DFT results

At the r²SCAN level, a neutral aluminum antisite on the gold site in tetragonal AgAlAu2 in P4/mmm (32-atom cell) shows an average outward relaxation of the first-neighbor shell around the defect of -0.028 Å and a maximum displacement of a host atom from its unrelaxed position of 0.151 Å.
At the vdW-DF3-opt2 level, cubic AuBiSn in F-43m (remark: doubtful) shows a density of states N(E) averaged over approximately E_F ± 0.2 eV of 0.402 states/eV per atom.
At the HISS level, a two-dimensional crystal of BiI2O2Y shows a computed largest eigenvalue gap in the neighborhood of the Fermi level of 2.987 eV and a computed gap between the highest occupied and lowest unoccupied levels of 2.987 eV.
According to r²SCAN, tetragonal AuBaCoP in P4/nmm (remark: doubtful: it includes the strain energy of another functional's geometry) has a ΔH_f of -0.76 eV/atom.
According to evGW0@r2SCAN, ordered inverse spinel O4TiZn2 has a computed largest eigenvalue gap in the neighborhood of the Fermi level of 5.186 eV and a computed gap between the highest occupied and lowest unoccupied levels of 5.186 eV. In experiments on O4TiZn2 (cubic inverse spinel, Fd-3m), the optical gap is 3.56 eV (direct Tauc plot, phase assigned within multiphase powder, diffuse reflectance Tauc plot).
According to r2SCAN+rVV10, rhombohedral Ag3NaSSe3Zr in R3m has a volume per atom of 26.5 Å³ per atom.
At the HSE06 level, lithium substituting for palladium in orthorhombic PdSiZr in Pnma (1 in 8) shows a computed gap between the highest occupied and lowest unoccupied levels of 0.000 eV.
According to TM, indium substituting for scandium (5-fold site) in trigonal Sc5Te3 in P-31m (1 in 30) (remark: doubtful: it includes the strain energy of another functional's geometry) has a substitution energy E_sub of 1.24 eV.
At the WC level, tetragonal SrZrO3 in I4/mcm (remark: doubtful: it includes the strain energy of another functional's geometry) shows a ΔH_f of -3.39 eV/atom. In the lab, SrZrO3 (Pnma) shows a formation enthalpy of -1767.3 kJ/mol (298 K).
According to HSE06, a (1 0 0)-oriented tetragonal AuCs2H5 surface in I4mm (12.4 Å film) has a slab thickness d between the centres of the outermost atoms of 11.47 Å and a minimum interatomic distance of 1.625 Å.
At the HSEsol level, a (10-10)-oriented hexagonal FeHf2V3 surface in P63/mmc (13.3 Å film) shows an electron work function of 3.49 eV.
At the MVS level, niobium substituting for zirconium in tetragonal Au4Ti3Zr in P4mm (1 in 4) shows a density of states N(E) averaged over approximately E_F ± 0.4 eV of 0.511 states/eV per atom.
At the HSE06 level, a (1 1 1)-oriented cubic BIr6Sc2 surface in Fm-3m (9.2 Å film) shows a density of states N(E) averaged over approximately E_F ± 0.2 eV of 0.662 states/eV per atom.
At the r²SCAN level, a (1 1 0)-oriented monoclinic AsCaZn surface in C2/m (11.6 Å film) shows an average nearest-neighbor distance ⟨d_NN⟩ of 2.614 Å, a slab thickness d between the centres of the outermost atoms of 10.34 Å and a minimum interatomic distance of 2.417 Å.
At the PBEsol level, the (100) surface of NaNpCO5 in Pmn21 (7.3 Å film) shows an average nearest-neighbor distance ⟨d_NN⟩ of 1.596 Å, a slab thickness d between the centres of the outermost atoms of 7.124 Å and a minimum interatomic distance of 1.258 Å.
According to HSE06, a neutral tantalum-site vacancy (next to 12 Pd) in tetragonal Au2Pd7Ta3 in I4/mmm (24-atom cell) has a density of states N(E) averaged over approximately E_F ± 0.4 eV of 0.412 states/eV per atom.